{"compound": "Sb3ZnZr5", "space_group": "P6_3/mcm, hexagonal", "method": "r2SCAN", "ratio of absorption cross-section to particle volume for a small sphere suspended in water at wavelengths of 400 to 700 nm [μm²/μm³]": 16, "ratio of absorption cross-section to particle volume for a small sphere suspended in water at wavelengths of 700 to 1350 nm [μm²/μm³]": 5.0}
{"compound": "C4CuZr6", "space_group": "Cmcm, orthorhombic", "method": "r2SCAN", "ratio of absorption cross-section to particle volume for a small sphere suspended in water at wavelengths of 400 to 700 nm [μm²/μm³]": 15, "ratio of absorption cross-section to particle volume for a small sphere suspended in water at wavelengths of 700 to 1350 nm [μm²/μm³]": 7.3}
{"compound": "CaPdRuSi2", "space_group": "I-4m2, tetragonal", "method": "r2SCAN", "ratio of absorption cross-section to particle volume for a small sphere suspended in water at wavelengths of 400 to 700 nm [μm²/μm³]": 20, "ratio of absorption cross-section to particle volume for a small sphere suspended in water at wavelengths of 700 to 1350 nm [μm²/μm³]": 6.2}
{"compound": "CoIr3Sc2Si4", "space_group": "P-4m2, tetragonal", "method": "r2SCAN", "ratio of absorption cross-section to particle volume for a small sphere suspended in water at wavelengths of 400 to 700 nm [μm²/μm³]": 17, "ratio of absorption cross-section to particle volume for a small sphere suspended in water at wavelengths of 700 to 1350 nm [μm²/μm³]": 5.5}